First-principles data

| Formula | Space group | System | Method | Theoretical band gap [eV] |
|---|---|---|---|---|
| BaSrPdAg₃Ga₄ | No. 24 | +3% uniaxial strain along [001] | HSE | 0.0 |